Nb$_5$In$_2$ [C2/m]
functional: PBEsol
mean density of states in a window of roughly ±0.2 eV centred on E$_F$: 0.896 states/eV per atom

CaPd4Bi2 [P42/mnm], (100) surface, 8.0 Å film
functional: WC
mean density of states in a window of roughly ±0.2 eV centred on E$_F$: 0.482 states/eV per atom

MgAgSn [I4/mmm], (110) face, 6.8 Å film
functional: r2SCAN+SOC
mean density of states in a window of roughly ±0.2 eV centred on E$_F$: 0.496 states/eV per atom

2H-NbTe$_2$ [P6$_3$/mmc], nanosheet, 1 layer
functional: r2SCAN+D3(BJ)
mean density of states in a window of roughly ±0.2 eV centred on E$_F$: 0.976 states/eV per atom

Ni$_3$Cu [Imm2], (100) face, 3.7 Å film
functional: HSE06
mean density of states in a window of roughly ±0.2 eV centred on E$_F$: 0.208 states/eV per atom
largest local magnetic moment (spin contribution): 1.122 μB

TiAuZn$_2$ [Fm$\bar{3}$m]
functional: PBEsol
mean density of states in a window of roughly ±0.2 eV centred on E$_F$: 0.764 states/eV per atom
mean carrier speed at the Fermi energy: 2.677 10⁵ m/s
polycrystalline shear modulus in the Voigt-Reuss-Hill approximation: 45.59 GPa
VRH Young's modulus: 123.6 GPa
C$_{11}$: 168.5 GPa
C$_{12}$: 129.3 GPa

CaYPt2 [Amm2]
functional: HSE06
mean density of states in a window of roughly ±0.2 eV centred on E$_F$: 0.345 states/eV per atom
mean carrier speed at the Fermi energy: 6.457 10⁵ m/s

Ti$_2$Ru$_3$Ni$_2$Al$_3$ [C2/m]
functional: PBEsol
mean density of states in a window of roughly ±0.2 eV centred on E$_F$: 0.555 states/eV per atom
polycrystalline shear modulus in the Voigt-Reuss-Hill approximation: 79.13 GPa
VRH Young's modulus: 210.4 GPa
Voigt-Reuss-Hill Poisson ratio ν$_{VRH}$: 0.329
speed of sound (longitudinal, polycrystalline): 6.399 km/s
transverse elastic wave velocity in the polycrystal: 3.229 km/s

YCuIn [P$\bar{6}$2m], (10$\bar{1}$0) face, 19.3 Å film
functional: r2SCAN+D3(BJ)-ATM
remark: doubtful
mean density of states in a window of roughly ±0.2 eV centred on E$_F$: 0.577 states/eV per atom

Rh$_3$Co$_4$ [R$\bar{3}$m], (11$\bar{2}$0) face, 3.9 Å film
functional: r²SCAN
mean density of states in a window of roughly ±0.2 eV centred on E$_F$: 0.960 states/eV per atom
spin polarisation in the vicinity of the Fermi level: -53.43 %
largest local magnetic moment (spin contribution): 2.245 μB

CaPd$_2$Sb [Pnma], (100) face, 11.3 Å film
functional: PBEsol
mean density of states in a window of roughly ±0.2 eV centred on E$_F$: 0.562 states/eV per atom

IrPd3 [I4/mmm], (100) surface, 7.8 Å film
functional: vdW-DF-cx
mean density of states in a window of roughly ±0.2 eV centred on E$_F$: 1.588 states/eV per atom

MnCoNiSe$_3$ [P2$_1$/m], nanosheet, 1 layer
functional: r2SCAN+rVV10
remark: doubtful
mean density of states in a window of roughly ±0.2 eV centred on E$_F$: 0.459 states/eV per atom
spin polarisation in the vicinity of the Fermi level: 52.49 %
largest local magnetic moment (spin contribution): 3.795 μB

SrCu4Ga4 [I4/m], (101) surface, 7.9 Å film
functional: PBEsol
mean density of states in a window of roughly ±0.2 eV centred on E$_F$: 0.423 states/eV per atom

BaMg$_2$AuAg [I4mm], (100) face, 8.9 Å film
functional: HSEsol
mean density of states in a window of roughly ±0.2 eV centred on E$_F$: 0.498 states/eV per atom

La$_2$Ir$_2$Ni [Immm], (100) face, 6.4 Å film
functional: r²SCAN
mean density of states in a window of roughly ±0.2 eV centred on E$_F$: 0.987 states/eV per atom

Y$_2$NiZn [P4/mmm], (110) face, 7.2 Å film
functional: r²SCAN
mean density of states in a window of roughly ±0.2 eV centred on E$_F$: 0.765 states/eV per atom

MgHfBi [P4/nmm], (100) face, 8.7 Å film
functional: LDA
mean density of states in a window of roughly ±0.2 eV centred on E$_F$: 0.394 states/eV per atom

MnCo$_2$Ga$_3$ [P4/mmm], (110) face, 7.8 Å film
functional: PBEsol
mean density of states in a window of roughly ±0.2 eV centred on E$_F$: 0.781 states/eV per atom
spin polarisation in the vicinity of the Fermi level: -13.48 %
largest local magnetic moment (spin contribution): 3.103 μB

Y$_2$GeAs [Cmcm], (010) face, 11.1 Å film
functional: r²SCAN
mean density of states in a window of roughly ±0.2 eV centred on E$_F$: 0.392 states/eV per atom

AgSn4Sb5 [I4/mmm]
functional: SOGGA
mean density of states in a window of roughly ±0.2 eV centred on E$_F$: 0.534 states/eV per atom

TaWN [P4/nmm], (100) face, 6.1 Å film
functional: r²SCAN
mean density of states in a window of roughly ±0.2 eV centred on E$_F$: 0.648 states/eV per atom

Ag9Cu [P4/m]
functional: HISS
mean density of states in a window of roughly ±0.2 eV centred on E$_F$: 0.229 states/eV per atom

CoCuIn$_3$ [P3m1], (11$\bar{2}$0) face, 6.6 Å film
functional: LDA
remark: doubtful
mean density of states in a window of roughly ±0.2 eV centred on E$_F$: 0.635 states/eV per atom